DFT results

r2SCAN+rVV10 shifted to the HSE06 gap run on C₁₅H₁₈O₂S (#4) finished: direct optical absorption onset E_onset at 1 μm⁻¹ = 4.33 eV, calculated onset energy in excess of the band gap E_g = 0.09 eV, direct optical absorption onset E_onset at 10 μm⁻¹ = 4.60 eV, coefficient of direct absorption for 589 nm light = 0.00 per μm, η_max of an ideal 0.5 μm thick solar cell (direct transitions only) = 0.0 %
r2SCAN shifted to the HSE06 gap run on Rb₂ZrO₃ (#63) finished: direct optical absorption onset E_onset at 1 μm⁻¹ = 5.58 eV, calculated onset energy in excess of the band gap E_g = 0.49 eV, direct optical absorption onset E_onset at 10 μm⁻¹ = 6.08 eV, coefficient of direct absorption for 589 nm light = 0.00 per μm, η_max of an ideal 0.5 μm thick solar cell (direct transitions only) = 0.0 %